Compound & Symmetry & System & experiment & Method & Remark & Result \\
\hline
CrMoPt8 & P4/m & - & - & DFT-PBEsol & - & transverse speed of sound in a polycrystal 2.462 km/s; elastic Debye temperature 334.8 K \\
SrBi2S4 & R-3m & - & - & DFT (LDA) & - & lowest optical phonon at the zone centre (negative if imaginary) 36.85 cm⁻¹ \\
Al$_2$BN$_2$P & Imm2 & - & - & DFT-r2SCAN & - & electron effective mass 0.33 m_e \\
RbSbF6 & Fm-3m & - & - & DFT-PBEsol & - & lowest optical phonon at the zone centre (negative if imaginary) -29.44 cm⁻¹ \\
AgRbS & P$\bar{6}$m2 & - & - & MACE-MPA-0 (machine-learned potential) & - & lowest optical phonon at the zone centre (negative if imaginary) 73.87 cm⁻¹ \\
ordered Cd$_{0.5}$Mg$_{0.5}$S & Pmn2$_1$ & - & - & DFT-PBEsol & - & lowest optical phonon at the zone centre (negative if imaginary) 49.74 cm⁻¹; mean electronic relative permittivity 5.058; long-wavelength refractive index (mean over directions) 2.249 \\
PdSe$_5$ & P2/m & - & - & DFT-PBEsol & - & formation energy -0.16 eV/atom \\
SrMg4Sc & F-43m & +0.8% uniaxial strain along [110] & - & WC & - & density of states within about 0.2 eV of the Fermi level 0.862 states/eV per atom; energy relative to the unstrained cell 0.332 meV/atom; uniaxial stress, positive in tension 0.456 GPa \\
4H-ZnS & P63mc & - & ZnS (sphalerite, F-43m): refractive index = 2.37 (at 589 nm, mineral) & HSE06+BSE & - & refractive index at 589 nm with excitons 2.615 \\
ordered SrS$_{0.25}$Se$_{0.75}$ & Pmmm & with the lattice vectors of Ba$_4$SSe$_3$ & - & DD-r2SCANH & - & calculated smallest direct gap 4.122 eV \\
Ti3C2Ga & P63/mmc & - & - & DFT-HSE06 & doubtful: it includes the strain energy of another functional's geometry & formation energy -0.98 eV/atom \\
Nb6Cu3Ag & Amm2 & - & - & DFT-PBEsol & doubtful: it relaxed to a cell whose proportions differ from the given one's by over 8% & calculated band gap 0.00 eV \\
KLuTe2 & R-3m & - & - & SevenNet-0 (machine-learned potential) & - & volume 35.0 Å³/atom \\
NiPPd & P$\bar{6}$2m & - & - & rVV10 & - & density of states within about 0.4 eV of the Fermi level 0.586 states/eV per atom \\
MgLi2SnTe4 & I-4 & - & - & SevenNet-l3i5 (machine-learned potential) & - & lowest optical phonon at the zone centre (negative if imaginary) 36.93 cm⁻¹ \\
AgCo$_2$Ni$_3$ & P4/mmm & +1.5% equibiaxial strain in (001) & - & DFT-r2SCAN & - & density of states within about 0.2 eV of the Fermi level 0.827 states/eV per atom; spin polarisation near the Fermi level -67.89 %; largest spin moment on one atom 2.061 μB; energy relative to the unstrained cell 3.434 meV/atom; mean in-plane stress, positive in tension 2.995 GPa \\
Al$_5$As$_3$InSb$_3$ & P3m1 & -0.5% equibiaxial strain in (11$\bar{2}$0) & - & DFT-HSE06 & - & volume 26.8 Å³/atom \\
Au$_2$LaPd$_3$ & P6/mmm & - & - & HISS & - & density of states within about 0.2 eV of the Fermi level 0.223 states/eV per atom \\
Nb$_2$Pd & I4/mcm & -0.8% equibiaxial strain in (001) & - & DFT-HSE06 & - & volume 17.1 Å³/atom \\
ordered LiSn$_{0.5}$Ge$_{0.5}$Br$_3$ & R3 & - & - & DFT-PBEsol & - & hole mass (harmonic mean over directions) 0.909 m_e; shear modulus (Hill average) 7.08 GPa; Young's modulus (Hill average) 18.65 GPa; elastic constant C11 26.66 GPa; elastic constant C12 14.72 GPa \\
B2 RuSc & Pm$\bar{3}$m & - & - & DFT-HSE06 & - & density of states within about 0.4 eV of the Fermi level 0.533 states/eV per atom \\
Sc3In2N5 & I4/mmm & - & - & DFT-r2SCAN & - & volume 12.0 Å³/atom \\
CuH$_2$Zr$_2$ & I4/mmm & - & - & DFT-HSE06 & doubtful: it relaxed to a cell whose proportions differ from the given one's by over 8% & volume 12.5 Å³/atom \\
GaAl3As2PSb & Pm & +1% biaxial strain in the (001) plane & - & DFT-PBEsol & - & energy relative to the unstrained cell 2.143 meV/atom; mean in-plane stress, positive in tension 1.430 GPa \\